- monoclinic sodium yttrium bismuth oxide (Na₂YBiO₄) [P2/m]: DFT (LDA) hole mass (harmonic mean over directions) 0.913 m_e
- orthorhombic potassium lithium phosphide (KLi₂P) [Pmmn]: DFT (PBEsol) (remark: doubtful) hole mass (harmonic mean over directions) 0.516 m_e
- orthorhombic barium magnesium oxide (BaMg₃O₄) [Cmmm]: BEEF-vdW hole mass (harmonic mean over directions) 1.125 m_e
- SrCaNCl [P-6m2]: MGGAC (remark: doubtful) hole mass (harmonic mean over directions) 4.148 m_e
- tetragonal ordered AlP₀.₇₅As₀.₂₅ [I4̄2m]: DFT (LDA) hole mass (harmonic mean over directions) 0.317 m_e
- monoclinic Sc₂S₂O₆ClF [Pm]: DFT (PBEsol) (remark: doubtful) hole mass (harmonic mean over directions) 3.266 m_e
- tetragonal strontium orthosilicate (Sr₂SiO₄) [I4/mmm]: DFT (PBEsol) hole mass (harmonic mean over directions) 1.143 m_e, shear modulus (Hill average) 84.47 GPa, Young's modulus (Hill average) 210.7 GPa, elastic constant C11 229.9 GPa, elastic constant C12 93.53 GPa
- monoclinic Au₃Ag₃H₄F₂ [Cm]: TASK hole mass (harmonic mean over directions) 0.757 m_e
- monoclinic SnCdK₂S₃Se [Cm]: optB86b-vdW (remark: doubtful) hole mass (harmonic mean over directions) 1.589 m_e
- monoclinic rubidium potassium indium bromide (Rb₂KInBr₄) [P2/m]: DFT (PBEsol) (remark: doubtful) hole mass (harmonic mean over directions) 1.702 m_e
- tetragonal Bi₂Ag₂O₂SSe [P4mm]: rVV10 hole mass (harmonic mean over directions) 0.467 m_e
- orthorhombic HgAg₂GeSe₂Te₂ [Fmm2]: hybrid DFT (HSE06) (remark: doubtful) hole mass (harmonic mean over directions) 0.161 m_e
- trigonal ordered Zn₀.₅Hg₀.₅S₀.₂₅Se₀.₇₅ [P3m1]: r2SCAN+D3(BJ) hole mass (harmonic mean over directions) 0.157 m_e
- Ga3Al4As7 [I-4m2]: DFT (r2SCAN) hole mass (harmonic mean over directions) 0.209 m_e
- triclinic lanthanum gadolinium aluminum telluride (La₂GdAl₃Te₆) [P1]: DFT (r2SCAN) hole mass (harmonic mean over directions) 0.129 m_e, shear modulus (Hill average) 33.70 GPa, Young's modulus (Hill average) 82.85 GPa, highest zone-centre vibration of the computed cell 290.7 cm⁻¹, largest spin moment on one atom 7.119 μB, energy of mixing from LaAlTe2 and GdAlTe2 in the Pm structure 3.955 meV/atom
- Sr3Zn3BiAs2H3 [R3]: r2SCAN+SOC hole mass (harmonic mean over directions) 0.190 m_e, energy of mixing from SrZnBiH and SrZnAsH in the P3m1 structure 9.570 meV/atom
- trigonal ordered In₀.₅Al₀.₅N [P3m1], +1.5% uniaxial deformation along [0001]: vdW-DF-cx hole mass (harmonic mean over directions) 0.388 m_e
- rhombohedral BiSb₃SeTe₅ [R3m]: r2SCAN+D3(BJ)-ATM hole mass (harmonic mean over directions) 0.137 m_e
- tetragonal cesium magnesium antimonide (CsMgSb) [P4/nmm]: DFT (r2SCAN) hole mass (harmonic mean over directions) 0.547 m_e
- hexagonal AsSeBr [P6₃mc]: rev-vdW-DF2 hole mass (harmonic mean over directions) 0.744 m_e, shear modulus (Hill average) 15.83 GPa, Young's modulus (Hill average) 39.87 GPa, elastic constant C11 74.68 GPa, elastic constant C12 25.19 GPa
- rhombohedral cesium iridium selenide (CsIrSe₂) [R3m]: DFT (PBEsol) hole mass (harmonic mean over directions) 0.781 m_e, shear modulus (Hill average) 34.12 GPa, Young's modulus (Hill average) 86.78 GPa, elastic constant C11 130.7 GPa, elastic constant C12 47.99 GPa
- monoclinic Cd₃SbBr₃ [Pm]: DFT (PBEsol) hole mass (harmonic mean over directions) 0.182 m_e, shear modulus (Hill average) 5.33 GPa, Young's modulus (Hill average) 13.97 GPa, Poisson's ratio (Hill average) 0.312, longitudinal speed of sound in a polycrystal 2.081 km/s, transverse speed of sound in a polycrystal 1.088 km/s
- orthorhombic ordered Al₁.₅Ga₀.₅CO [Fmm2]: DFT (PBEsol) (remark: doubtful) hole mass (harmonic mean over directions) 0.698 m_e
- monoclinic calcium bismuth niobium oxide (Ca₂BiNbO₆) [C2/m]: DFT (r2SCAN) hole mass (harmonic mean over directions) 0.535 m_e